First-principles data

formula & space group & system & method & remark & formation energy [eV] \\
\hline
Pb$_2$ZrTiO$_6$ & Pmm2, orthorhombic & neutral missing oxygen atom (next to 1 Zr), 30-atom cell, chemical potentials of the pure elements & SevenNet-l3i5 (machine-learned potential) & - & 4.8 \\
corundum-type In2O3 & R-3c & neutral In vacancy, 30-atom cell, O-rich & MACE-MPA-0 (machine-learned potential) & - & 3.5 \\
HgZnSSe & R3m & neutral Hg vacancy, 28-atom cell, from the pure elements & revPBE+D3(BJ) & doubtful: it includes the strain energy of another functional's geometry & 2.4 \\
ScInAl$_2$O$_6$ & R3, rhombohedral & neutral missing indium atom, 40-atom cell, chemical potentials of the pure elements & LAK & doubtful: it includes the strain energy of another functional's geometry & 8.7 \\
Ge$_3$Si$_3$N$_8$ & R$\bar{3}$m, rhombohedral & neutral missing nitrogen atom (next to 3 Ge and 1 Si), 28-atom cell, chemical potentials of the pure elements & PBEsol & - & 3.6 \\
SnGeO$_4$ & Cmmm, orthorhombic & neutral missing germanium atom, 24-atom cell, chemical potentials of the pure elements & LDA & - & 12.4 \\
W2MoSi6 & C2/m & neutral Si vacancy (next to 3 Mo, 5 Si and 2 W), 27-atom cell, from the pure elements & LDA & doubtful: it includes the strain energy of another functional's geometry & 3.2 \\
γ-PtBi$_2$ & - & neutral missing bismuth atom (site 3 of 3), Pt-rich limit, 27-atom supercell & PBEsol & doubtful: it includes the strain energy of another functional's geometry & 1.3 \\
BaSrCd$_4$P$_4$ & C2/m, monoclinic & neutral missing cadmium atom (site 1 of 2), 30-atom cell, chemical potentials of the pure elements & PBEsol & - & 2.3 \\
TaNbCo$_4$ & F$\bar{4}$3m, cubic & neutral missing tantalum atom, 24-atom cell, chemical potentials of the pure elements & PET-OMat-S (machine-learned potential) & - & 2.4 \\
tetragonal CsAuCl3 perovskite & I4/mmm & neutral Cl interstitial, 30-atom cell, from the pure elements & PBEsol & - & 0.6 \\
MgHfB4 & Pmmm & neutral B vacancy (site 1 of 2), 24-atom cell, from the pure elements & r2SCAN & - & 2.9 \\
SnGe$_3$ & P6$_3$mc, hexagonal & neutral tin interstitial, Sn-rich limit, 32-atom supercell & PBE & - & 2.3 \\
Ag$_3$O$_4$ & P2$_1$/c, monoclinic & neutral missing silver atom (site 2 of 2), Ag-rich limit, 28-atom supercell & PBE & doubtful: it includes the strain energy of another functional's geometry & 2.1 \\
Mo$_2$S$_2$SeTe & P3m1, trigonal & neutral missing tellurium atom, 24-atom cell, chemical potentials of the pure elements & PBE+D3(BJ) & - & 1.9 \\
Mg$_4$CdZnO$_6$ & P2/m, monoclinic & neutral missing oxygen atom (site 3 of 4), 24-atom cell, chemical potentials of the pure elements & r²SCAN+rVV10 & doubtful: it includes the strain energy of another functional's geometry & 7.4 \\
BiSb$_3$Te$_6$ & Cm, monoclinic & neutral missing antimony atom (site 2 of 3), 30-atom cell, chemical potentials of the pure elements & PBE+D4 & - & 1.3 \\
alpha-GeTe & R3m & neutral O interstitial, 32-atom cell, Ge-rich & PBE & - & -0.5 \\
Cs2Rb2Cl3Br & Pmm2 & neutral Rb interstitial, under +0.8% of biaxial strain in the (100) plane ({110} on the underlying tetragonal axes), 32-atom cell, from the pure elements & r2SCAN & doubtful: it includes the strain energy of another functional's geometry & 2.6 \\
Nb2CSn MAX phase & P63/mmc & neutral Nb vacancy, 32-atom cell, from the pure elements & PBEsol & - & 3.1 \\
Ta$_3$Al$_5$ & Pmmm, orthorhombic & neutral missing aluminum atom (site 3 of 4), Al-rich limit, 32-atom supercell & PBE & - & 1.4 \\
NbPS & Immm, orthorhombic & neutral missing phosphorus atom, 30-atom cell, chemical potentials of the pure elements & PBEsol & doubtful: it includes the strain energy of another functional's geometry & 1.8 \\
Li2TaNbO6 & R3 & neutral Nb-on-Li antisite (site 1 of 2), 40-atom cell, from the pure elements & PBEsol & - & 2.3 \\
MgZnGe2O6 & R3 & neutral Mg interstitial, 40-atom cell, from the pure elements & PBEsol & - & 1.9 \\